Formula	Symmetry	System	Theory	Remark	Nearest-neighbour Cd–Te distance, charge state +1 [angstrom]	off-center displacement of Cd (charge state +1) [angstrom]	Nearest-neighbour Cd–Te distance, charge state 0 [angstrom]	off-center displacement of Cd (charge state 0) [angstrom]	Nearest-neighbour Cd–Te distance, charge state -1 [angstrom]	off-center displacement of Cd (charge state -1) [angstrom]
2H-MoTe₂	P6₃/mmc	Cd atom occupying a Mo lattice site (Cd_Mo)	r2SCAN+rVV10	this charge state isn't settled	2.83	0.46	2.85	0.32	2.84	0.21